We ran PBEsol on HfGeO<sub>4</sub> in Cmmm and found that its ⟨ε<sub>∞</sub>⟩ is 4.685 and its directionally averaged long-wavelength refractive index is 2.165.